Computed values

rock salt SnTe (-2.25% uniaxial strain along [001]) was studied in DFT-LDA, where its strain energy Es equals 7.970 meV/atom and its uniaxial stress (tension positive) equals -3.833 GPa.